Computed values

Si: the Si(001) surface with 1 C, 1 Ge and 1 H added, structure 01dade by PBEsol -> energy relative to the starting structure -0.33 eV